* fibrous red phosphorus (P), temperature: 300 K: r²SCAN+rVV10 median speed of heat-carrying phonons along the highest-κ direction 3.2 km s⁻¹, median τ of heat-carrying phonons along the κ_max direction 11 ps
* GaGeAsSe (P3m1), temperature: 300 K: r²SCAN+rVV10 median group velocity of heat-carrying phonons along the direction of lowest thermal conductivity 0.83 km s⁻¹, median relaxation time of heat-carrying phonons along the lowest-κ direction 92 ps
* Cu2NiGeO4 (P2/m), temperature: 600 K: r²SCAN+U median group velocity of heat-carrying phonons along the direction of lowest thermal conductivity 2.4 km s⁻¹, median relaxation time of heat-carrying phonons along the lowest-κ direction 9.0 ps
* α-TiNBr (Pmmn), temperature: 600 K: r²SCAN+rVV10 median group velocity of heat-carrying phonons along the direction of lowest thermal conductivity 1.7 km s⁻¹, median relaxation time of heat-carrying phonons along the lowest-κ direction 27 ps
* Y2Se2S (Immm), temperature: 600 K: r²SCAN+rVV10 median group velocity of heat-carrying phonons along the direction of lowest thermal conductivity 1.8 km s⁻¹, median relaxation time of heat-carrying phonons along the lowest-κ direction 16 ps
* Bi2SnTe4 (R-3m), at 300 K: r²SCAN+rVV10 median speed of heat-carrying phonons along the highest-κ direction 0.92 km s⁻¹, median τ of heat-carrying phonons along the κ_max direction 10 ps
* WSeS (P-6m2), temperature: 300 K: r²SCAN+rVV10 median group velocity of heat-carrying phonons along the direction of lowest thermal conductivity 1.3 km s⁻¹, median relaxation time of heat-carrying phonons along the lowest-κ direction 85 ps
* PdAs2 (C2/c), at 600 K: DFT-r2SCAN median speed of heat-carrying phonons along the highest-κ direction 2.0 km s⁻¹, median τ of heat-carrying phonons along the κ_max direction 19 ps
* TaS3 (P21/m), at 600 K: r²SCAN+rVV10 median group velocity of heat-carrying phonons along the direction of lowest thermal conductivity 1.4 km s⁻¹, median relaxation time of heat-carrying phonons along the lowest-κ direction 42 ps
* In2AlAsSe3 (Cm), temperature: 300 K: r²SCAN+rVV10 median speed of heat-carrying phonons along the highest-κ direction 1.4 km s⁻¹, median τ of heat-carrying phonons along the κ_max direction 21 ps
* alpha-CoI2, temperature: 300 K: r²SCAN+U+rVV10 median speed of heat-carrying phonons along the highest-κ direction 1.4 km s⁻¹, median τ of heat-carrying phonons along the κ_max direction 5.8 ps
* AsP3 (Cm), temperature: 600 K: r²SCAN+rVV10 median group velocity of heat-carrying phonons along the direction of lowest thermal conductivity 1.2 km s⁻¹, median relaxation time of heat-carrying phonons along the lowest-κ direction 15 ps